Calculated properties

formula	space group	case	functional	remark	result
ScGa2Al3	P-4m2	-	SevenNet-0 (machine-learned potential)	-	formation energy from the elements -0.3 eV atom⁻¹
orthorhombic ordered RbCl0.2I0.8	Immm, #71	-	MGGAC	-	calculated band gap 5.4 eV
trigonal Sn4TiS4Se6	P3m1, #156	at a pressure of 4 GPa	PBEsol+DMFT	-	highest long-lived on-site d-electron moment in the paramagnetic (PM) phase 0.051 Bohr magnetons; largest instantaneous d-electron local moment 1.439 Bohr magnetons
tetragonal Sc3PdGa2	P4/mmm, #123	-	HSE06	-	calculated band gap 0.0 eV
rhombohedral Nb2W5	R-3m, #166	-	PBEsol	without LO-TO splitting	highest optical phonon frequency at Γ 260 1/cm
rhombohedral ordered GaP0.2Sb0.8	R3m, #160	-	HSEsol	-	calculated band gap 0.0 eV
orthorhombic ordered YMn2Sn1.5Si0.5	Amm2, #38	-	r2SCAN	not the ground state; doubtful: the cells may be in different spin or electronic states, so their differences needn't come from the stated change	mean atomic volume 21 Å³/atom
rhombohedral ordered Hg0.25Zn0.75S0.25Te0.75	R3m, #160	-	r2SCAN	-	unit cell dimension a 4.278 Å; c lattice constant 42.18 Å; D_calc 6.049 g/cm3; average nearest-neighbor distance ⟨d_NN⟩ 2.560 Å
tetragonal VCrNi8	P4/m, #83	under biaxial strain of -2.4% in the (001) plane	SevenNet-0 (machine-learned potential)	-	mean atomic volume 11 Å³/atom
orthorhombic Sc4Nb3Se	Cmmm, #65	-	rev-vdW-DF2	-	mean atomic volume 21 Å³/atom
orthorhombic IrAl5	Pmmm, #47	under biaxial strain of +2.4% in the (010) plane	HSE06	-	mean atomic volume 15 Å³/atom
rhombohedral titanium monofluoride	R-3m, #166	under biaxial strain of +1% in the (0001) plane	HSE06+D3(BJ)	-	calculated band gap 0.0 eV
monoclinic Ag2InSnSb2	Cm, #8	-	optB88-vdW	doubtful: it includes the strain energy of another functional's geometry	AgInSb–AgSnSb mixing energy (Ima2 endmembers as reference) -3.170 meV per atom
CsRbBr4	C2/m	-	HSE06	-	highest Gamma-point phonon wavenumber of the calculated cell 230.1 1/cm; CsBr2–RbBr2 mixing energy (C2/m endmembers as reference) 2.020 meV per atom
Mg2HgTe3	Cc	-	PBEsol	-	mean atomic volume 34 Å³/atom
tetragonal antimony telluride	I41md, #109	in the In2Te3 lattice	PBEsol	-	average nearest-neighbor distance ⟨d_NN⟩ 2.957 Å; average distance from the Sb site to its 4 nearest neighbors 3.015 Å